Simulation summary

We ran HSE06 on substitutional Re on the Zn site in MgZnSe2 in P-4m2, no. 115 (alloy with ordered site occupancies) and found that its distance from the Re atom to its nearest neighbour, Se (charge +3) is 2.35 Å, its displacement of the Re atom from the lattice site (charge +3) is 0.01 Å, its distance from the Re atom to its nearest neighbour, Se (charge +1) is 2.42 Å, its displacement of the Re atom from the lattice site (charge +1) is 0.00 Å, its distance from the Re atom to its nearest neighbour, Se (charge 0) is 2.56 Å and its displacement of the Re atom from the lattice site (charge 0) is 0.12 Å.